Simulation summary

r²SCAN predicts that tetragonal Ta₄WCr (space group P4/mmm) (remark: without LO-TO splitting) has a top optical phonon of 237 cm⁻¹.